AlN, substitutional Ge on the Al site complexed with substitutional Si on the Al site, charge +1, spin 1/2, about Cs symmetry, nucleus: Al with 4 N at 1.88 to 1.90 Å, 6.21 Å from the atom with the most spin, mean of 2 alike by r²SCAN on HSE06 geometries (remark: this charge is never the stable one; rough, as it's sensitive to the k-mesh; the isotropic part lacks core polarization) → isotropic ²⁷Al hyperfine coupling a 10.3 MHz, axial ²⁷Al hyperfine coupling b (A∥ = a + 2b) 0.20 MHz